CTe₂ (P-3m1) by rev-vdW-DF2 (remark: doubtful: it includes the strain energy of another functional's geometry) → relative total energy (Ibam phase taken as zero) 177.0 meV/atom